{"formula": "Si3Ge (P-4m2) with B on 0.521% of the Si sites (1.9×10²⁰ cm⁻³)", "case": "ordered alloy, periodic array of neutral dopants, site beside 4 Si, at the undoped r2SCAN lattice, site symmetry -42m, no spin-orbit coupling", "xc": "r2SCAN", "remark": "not checked against measurements; another form is close in energy, and other methods may prefer it", "Fermi level below the valence band edge (undoped host with as many holes in rigid bands) [eV]": 0.124, "density of states at the Fermi level (undoped host with as many holes in rigid bands) [per eV per cm³]": 2.6e+21}
{"formula": "tantalum hemicarbide", "sg": "P-3m1, #164", "case": "O interstitial defect, O2 partial pressure of 1 bar, provided no compound precipitates", "xc": "RPBE on rescaled r2SCAN geometries", "remark": "not checked against measurements; beyond the dilute limit, so only a formal value", "log10 of the solubility in O atoms per host atom (100 °C)": 16.3, "log10 of the solubility in O atoms per host atom (400 °C)": 6.8, "log10 of the solubility in O atoms per host atom (800 °C)": 2.4}
{"formula": "Ce-doped InGaZnO4 (R3m, 11.1% of In sites substituted, 1.4×10²¹ cm⁻³)", "case": "crystal with separate Ga and Zn layers, neutral dopants in a periodic supercell, undoped r2SCAN lattice parameters, without SOC", "xc": "HSE06 on r2SCAN geometries", "remark": "not checked against measurements", "theoretical mean energy of the majority-spin impurity band in the gap (above the valence band edge) [eV]": 3.03, "theoretical bottom of the majority-spin impurity band in the gap (above the valence band edge) [eV]": 3.03, "theoretical top of the majority-spin impurity band in the gap (above the valence band edge) [eV]": 3.03, "filling of the majority-spin impurity band in the gap [%]": 100, "share on Ce of the majority-spin impurity band in the gap [%]": 99, "share on Ce's neighbors of the majority-spin impurity band in the gap [%]": 0.0}
{"formula": "the aqueous conversion of [Cd(H3SiO4)2(H2O)4] (octahedral, singlet, ligand bound by 2 O, protonated at O ×6) to [Cd(H3SiO4)2(H2O)3] (trigonal bipyramidal, singlet, ligand bound by 2 O, protonated at O ×6)", "case": "balanced by liquid water; ligand, in any protonation state: silicate", "xc": "ωB97M-V/SMD//B3LYP-D4 with no outer waters", "remark": "not checked against measurements", "standard Gibbs energy change at 25 °C [kJ/mol]": 10.8}
{"formula": "nickel monoaluminide", "sg": "Pm-3m, #221", "case": "randomly distributed F_Ni substitutional defects, Ni-site fraction 6%, overall site fraction 2.8/100", "xc": "r2SCAN on PBEsol geometries", "remark": "many defects may have changed form on relaxing", "density of states at the Fermi level [states/(eV atom)]": 0.37}
{"formula": "otherwise clean 1 ML Ge/Si(001)-(2×1)", "case": "reaction SiH2Cl* → SiHCl* + H* (decomposition of an adsorbed fragment; the group's H moves to a surface Ge atom that is two bonds from its site) at the two atoms of one dimer (Ge-SiH2Cl and Ge-Cl), A = 2.36 nm² per surface cell", "xc": "r2SCAN+rVV10", "remark": "the reference surface relaxed to a lower form", "zero-point correction to the reaction energy [eV]": -0.04}
{"formula": "ZrO2:Nd (6.25 cat%) in the monoclinic P21/c phase with compensating V_O on 1.56% of sites", "case": "+2% biaxial strain relative to the polar phase's (111) plane, lowest-energy orientation for this phase, one Zr30Nd2O63 SQS cell", "xc": "PBEsol", "remark": "not checked against measurements", "mean static permittivity (at fixed strain)": 22.5, "static permittivity normal to the film (at fixed strain, with its long axis at about 55° to the film's normal, its twofold axis at about 55° to the film's normal and the normal within its obtuse angle)": 22.8, "mean optical permittivity": 5.42, "lowest principal static permittivity (at fixed strain)": 19.2, "middle principal static permittivity (at fixed strain)": 23.4, "highest principal static permittivity (at fixed strain)": 24.9}
{"formula": "HZO", "sg": "Pc, #7", "case": "substitutional Ti on the Hf site paired with a H interstitial defect, polar orthorhombic phase, Hf and Zr in alternate (001) planes, charge -3, C1 symmetry, local vibrational mode: the 3rd highest of 3", "xc": "RPBE at r2SCAN's lattice", "harmonic wavenumber [cm-1]": 1027}
{"formula": "[Rh(C2O4)(H2O)4]⁺ cation in water", "case": "octahedral, singlet, ligand bound by 2 carboxyl O; ligand, in any protonation state: oxalate", "xc": "ωB97M-V/SMD//B3LYP-D4 with 12 explicit outer waters", "total intrinsic atomic orbital charge on the outer waters [e]": 0.58}
{"formula": "rhodium aluminide", "sg": "Pm-3m, #221", "case": "Na diffusion by exchange with a vacancy, Al-site species + V_Al pair, chemical-potential range cut off by elemental precipitation or spontaneous vacancies, stability against other compounds not imposed", "xc": "RPBE on r2SCAN geometries", "remark": "the same calculation in r2SCAN missed its lab check; an upper bound; diffusion in real samples may be far faster", "activation energy of diffusion with equilibrium vacancies (Rh-rich) [eV]": 2.05, "activation energy of diffusion with equilibrium vacancies (Al-rich) [eV]": 3.64}
{"formula": "pristine cobalt (0001) substrate", "case": "O atom (in Cl3OW; bonded to W, and to Co of the surface) of reacted WOCl4 (split into Cl3OW (on Co) and Cl (on Co)), adsorption density 1.19 nm⁻²", "xc": "RPBE ΔSCF on r2SCAN+rVV10 geometries", "remark": "its lab check passed, but had no case like this; other products may be lower", "core-level O 1s binding energy (from the Fermi level, calibrated to one measured line) [eV]": 530.31}
{"formula": "reaction Ga(C2H5)3(g) + SiH3N(CH3)2(g) → Ga(N(CH3)2)(C2H5)2(g) + SiH3CH2CH3(g) (ligand exchange)", "xc": "PW6B95-D3(BJ)//ωB97X-D3(BJ)", "remark": "not checked against measurements", "reaction enthalpy at 298 K [kJ/mol]": -19.3}
{"formula": "gaseous AlMe2(NHtBu)", "case": "name: (tert-butylamido)dimethylaluminium", "xc": "binary-encounter-Bethe (BEB) theory on G0W0 levels//ωB97X-D3(BJ)", "remark": "this method missed its lab check", "peak total electron-impact ionization cross section [Å²]": 24.2}
{"formula": "bixbyite scandium oxide", "case": "vacancy on the O sublattice, M_tot = 0 μ_B at q = +2, M_tot = 1 μ_B at q = +1", "xc": "DD-r2SCAN", "transition level above valence band (+2/+1) [eV]": 3.90, "transition level below conduction band (+2/+1) [eV]": 2.81}
{"formula": "gaseous ReH2", "case": "name: rhenium dihydride", "xc": "binary-encounter-Bethe (BEB) theory on G0W0 levels//ωB97X-D3(BJ)", "remark": "not checked against measurements; a ground state's spin is unsure", "peak total electron-impact ionization cross section [Å²]": 7.30, "electron energy at the peak of the ionization cross section [eV]": 62}
{"formula": "melt-quenched amorphous InGaZnO4 (quench rate 270 K/ps)", "case": "H atom (neighbours Ga at 1.51 Å (which has 3 O); nearest O at 2.24 and 2.64 Å) at an O vacancy with one H 4.0 Å away (charge -1; as H on metal; the missing O was bonded to 2 In and 1 Ga; the metals nearest to the vacant site are Zn at 1.7 Å, In at 2.0 Å, In at 2.5 Å, Zn at 3.0 Å and Ga at 3.5 Å)", "xc": "LAK on r2SCAN geometries", "remark": "such values missed their lab check, which had only other elements; a learned potential made the glass; it may ionize in a larger cell; metals trap two of the electrons, and in HSE06 such forms are almost never as stable as charge +1", "quadrupole coupling C_Q of ²H [MHz]": 0.101, "field-gradient asymmetry η": 0.05}
{"formula": "scandium nitride", "sg": "Fm-3m, #225", "case": "[111] tensile deformation with full transverse and shear relaxation", "xc": "r2SCAN", "lowest phonon frequency (over a small supercell's wavevectors without the translations, negative if imaginary, at 7.5% tensile strain) [THz]": 2.03}
{"formula": "vitreous WO3", "case": "reaction W-O + HF → W-F + H-O of one molecule with one W-O bond, W–O bond length 1.69 Å (typical site), attacked W coordination 6 O, leaving O coordination 1 W", "xc": "r2SCAN+rVV10", "remark": "barely checked against measurements; a learned potential made the glass; its cells are open ones, with large voids; probably about 0.2 eV too low, to judge by coupled cluster on molecules; the search is unsure in glasses with a metal; the attacked bond doesn't fully break", "transition-state energy (relative to the free gas and the empty glass) [eV]": 0.58, "activation barrier (from the molecule's lowest state beside the bond) [eV]": 1.03}
{"formula": "O vacancy near the interface of Al2O3 on cation-terminated In0.5Ga0.5As(001)", "case": "2.0 Å into the amorphous Al2O3 from interface 1, the upper cation-terminated (001) face of In0.5Ga0.5As against Al2O3, total charge 0, reaction: the O vacancy + H2 → 2 H on its cations", "xc": "HSE06 + transition-state theory with a kT/h prefactor", "remark": "one path at one site in one model; not checked against measurements", "log10 of the zero-point-corrected forward rate per second (at 125 °C)": 3.9, "log10 of the zero-point-corrected forward rate per second (at 400 °C)": 7.8, "log10 of the zero-point-corrected reverse rate per second (at 125 °C)": -9.3, "log10 of the zero-point-corrected reverse rate per second (at 400 °C)": 0.0}
{"formula": "CH3OH* on C2H5-precovered Ru(0001), 5.9 C2H5 nm⁻²", "case": "in-plane cell area 1.02 nm²", "xc": "optB88-vdW//rev-vdW-DF2", "remark": "the same calculation in rev-vdW-DF2 missed its lab check on clean surfaces; it binds differently on the clean surface", "change in adsorption energy from the clean surface (positive if weaker) [eV]": 0.39}
{"formula": "a-Ga-Zn-O (cation ratio Ga:Zn = 1:1)", "case": "Ga atom (bonded to 4 O at 1.79 to 1.98 Å), defect-free, melt-quenched sample 5", "xc": "r2SCAN", "remark": "such values missed their lab check; a learned potential made the glass", "quadrupole coupling C_Q of ⁷¹Ga [MHz]": -25.6, "field-gradient asymmetry η": 0.80}
{"formula": "fluorine-passivated Si(100)-2×1 surface with a single F on every dimer atom", "case": "Cl atom (bonded to Ta; Cl-Ta 2.23 Å) of intact adsorbed TaCl5, adsorption density 0.85 nm⁻²", "xc": "r2SCAN+rVV10", "height above the adsorbate-free surface's top heavy atom [Å]": 3.0}
{"formula": "zirconium disilicide", "sg": "Cmcm, #63", "case": "Zn hopping between interstitial positions, with b the longest axis and c the shortest", "xc": "RPBE on r2SCAN geometries", "remark": "not checked against measurements", "migration barrier (within the (010) plane) [eV]": 1.41, "upper bound on the migration barrier (in all three dimensions) [eV]": 4.07, "solution energy at the highest saddle (against bulk Zn) [eV]": 3.57}
{"formula": "the reaction HF* → F* + H* on Al-terminated RuAl(100) precovered with 14.9 F per nm²", "case": "1.07 nm² cell", "xc": "harmonic transition-state theory on RPBE//rev-vdW-DF2", "remark": "the surface itself rearranges; the layer rearranges into a higher form than its reference, and a lower one may exist", "log10 of the forward rate constant in s⁻¹ (200 °C)": -1.0, "log10 of the forward rate constant in s⁻¹ (300 °C)": 1.2, "log10 of the forward rate constant in s⁻¹ (400 °C)": 2.7, "log10 of the backward rate constant in s⁻¹ (300 °C, per site at unit coverages)": -0.3, "log10 of the reaction probability per collision from the gas (300 °C, if the layer doesn't block it)": -12.0}
{"formula": "amorphous In-Ga-Zn oxide (In:Ga:Zn = 2:1:3)", "case": "Zn atom (bonded to 4 O; 2.55 Å from the defect) (the higher in coupling of 2 such) at interstitial H (charge -1; as a hydroxyl; nearest metals Zn at 2.6 Å, Zn at 2.6 Å, In at 2.6 Å, In at 2.8 Å and In at 2.8 Å)", "xc": "HSE06 on r2SCAN geometries", "remark": "such values missed their lab check; a learned potential made the glass; it may ionize in a larger cell; metals trap two of the electrons, and in HSE06 such forms are almost never as stable as charge +1; includes a lasting rearrangement of the glass", "quadrupole coupling C_Q of ⁶⁷Zn [MHz]": 22.0}
{"formula": "Ga vacancy with added 2 H near the interface of SiO2 on the polar faces of GaN", "case": "at a depth of 3.3 Å in GaN, measured from interface 1 between its Ga face (0001) and SiO2", "xc": "r2SCAN", "remark": "one site in one model; a broken-symmetry spin state; not checked against measurements", "binding energy (positive if bound) relative to 2 free H atoms (charge +1 before and after) [eV]": 9.32}
{"formula": "short-circuited Ag(001)/PbTiO3(001)/Ag(001) capacitor with a tetragonal P4mm film", "case": "film: 16 cation layers, terminations: TiO2 (bottom) and PbO (top), electrodes: fcc Ag strained to the film, model: abrupt single-domain, polarization: up, spontaneously reversed from down", "xc": "PBEsol on r2SCAN+rVV10 geometries", "remark": "not checked against measurements; the electrode is strained by up to 5.0%; sensitive to the k-mesh; a band edge is near the Fermi level in r2SCAN+rVV10, so carriers may spill into the film", "out-of-plane electric field in the film (negative if it opposes the polarization) [MV/cm]": -2.6}
{"formula": "aqueous conversion of [WCl(OH)4(H2O)]⁻ (octahedral, triplet) to [WOCl(OH)2(H2O)]⁻ (trigonal bipyramidal, singlet)", "case": "balanced with H2O(l)", "xc": "PBE0-D3(BJ)/SMD//B3LYP-D4 with no outer waters", "remark": "not checked against measurements", "standard Gibbs energy change at 25 °C [kJ/mol]": 44.9}
{"formula": "reaction 2 Zn(C2H5)2(g) + WO2Cl2(g) → W(s) + 2 Zn(C2H5)Cl(g) + C2H4(g) + 2 CO(g) + 3 H2(g)", "xc": "RPBE//rev-vdW-DF2", "remark": "this method missed its lab check, putting depositions too far uphill", "electronic reaction energy [eV]": 3.60, "reaction free energy with each gas at 1 bar (200 °C) [eV]": -0.25, "reaction free energy with each gas at 1 bar (300 °C) [eV]": -0.90, "reaction free energy with each gas at 1 bar (400 °C) [eV]": -1.56}
{"formula": "gas-phase reaction InF3 + CH3CH2OH → In(CH3CH2O)F2 + HF", "xc": "collision-limit rate theory on ωB97M-V//ωB97X-D3(BJ)", "remark": "this method missed its lab check on rates; no saddle was found, and the real rate may be far lower; the pair may be trapped as a complex", "log10 of an upper bound on the rate constant in cm³ molecule⁻¹ s⁻¹ (100 °C, high-pressure limit)": -12.5, "log10 of an upper bound on the rate constant in cm³ molecule⁻¹ s⁻¹ (200 °C, high-pressure limit)": -12.0, "log10 of an upper bound on the rate constant in cm³ molecule⁻¹ s⁻¹ (300 °C, high-pressure limit)": -11.6, "log10 of an upper bound on the rate constant in cm³ molecule⁻¹ s⁻¹ (400 °C, high-pressure limit)": -11.4}
{"formula": "bare GaN(10-10)", "case": "ordered monolayer of the carboxylic acid C9H18O2 (R-COOH → RCOO* + H*, R = octyl, H* on a surface anion)", "xc": "r2SCAN+rVV10 on rev-vdW-DF2 geometries", "remark": "not checked against measurements; a small difference, which magnifies errors", "reaction energy per added molecule (on going from 2.43 to 3.04 per nm², negative if favourable) [eV]": -4.3, "reaction energy per added molecule (on going from 3.04 to 4.06 per nm², negative if favourable) [eV]": -2.8}
{"formula": "SnAu", "sg": "P63/mmc, #194", "case": "NiAs-type phase, stretched in the [0001] direction under uniaxial stress conditions", "xc": "RPBE", "remark": "not checked against measurements", "engineering tensile strain at the peak stress [%]": 6.2}